HSE run on BaHfAs2 (space group R-3m) finished: density of states N(E) averaged over approximately EF ± 0.2 eV = 0.095 states/eV per atom
HSE12s run on V7Pt (space group Im-3m), substitutional Ni impurity at the Pt site (Ni_Pt), 1 in 4 finished: density of states N(E) averaged over approximately EF ± 0.4 eV = 0.856 states/eV per atom
SCAN+rVV10 run on V2Al (space group I4/mmm), neutral B in an interstitial position (B_i), 27-atom cell finished: density of states N(E) averaged over approximately EF ± 0.4 eV = 0.805 states/eV per atom
r²SCAN+D3(BJ)-ATM run on breyite (monocalcium silicate), substitutional Na impurity at the Ca site (Na_Ca) (site 3 of 3), 1 in 6 finished: substitution energy E_sub = 5.40 eV
DFT-LDA run on MgAg2Cu(100) slab (space group I-4m2), 9.8 Å film finished: vacuum work function = 4.29 eV
DFT-LDA run on CsMgAgS2 (space group Cmme), neutral S antisite on the Ag site (S_Ag), 30-atom cell finished: net spin magnetisation per cell = 0.999 μB, highest spin magnetic moment among all atomic sites = 0.249 μB
mBEEF run on YZrSb (space group I4/mmm) finished: density of states N(E) averaged over approximately EF ± 0.4 eV = 0.920 states/eV per atom
HISS+SOC run on CuSn2(001) slab (space group Pnma), 17.6 Å film (remark: doubtful: it includes the strain energy of another functional's geometry) finished: surface energy = 0.44 J/m^2
PET-MAD-S 1.6 (machine-learned potential) run on Au3In3BiSb2 (space group P3m1), substitutional Hg impurity at the Au site (Hg_Au) (next to 4 In and 4 Sb), 1 in 12 finished: substitution energy E_sub = 0.92 eV
HISS run on ReFe (space group Pmma) finished: calculated energy gap = 0.00 eV
r²SCAN+rVV10 run on ordered MgSn0.5Si0.5N2 (space group I-42m), substitutional Ge impurity at the Si site (Ge_Si), 1 in 5 finished: calculated largest energy gap near the Fermi level = 1.786 eV, calculated highest occupied to lowest unoccupied eigenvalue gap = 1.786 eV
optB88-vdW run on Ta2Pd(110) slab (space group Fmmm), 13.8 Å film finished: vacuum work function = 4.53 eV
r²SCAN run on TiIrGe (space group P-62c) finished: cell parameter a = 6.858 Å, length of lattice vector c = 6.826 Å
HSE run on Nb5Ru3(110) slab (space group P4/mmm), 6.7 Å film (remark: doubtful: it includes the strain energy of another functional's geometry) finished: surface energy = 2.44 J/m^2
r²SCAN run on BaIrGe(001) slab (space group P213), 10.1 Å film finished: vacuum work function = 2.67 eV
DFT-LDA run on InSb2S4F (space group C2/m) finished: effective mass of electrons = 0.31 mₑ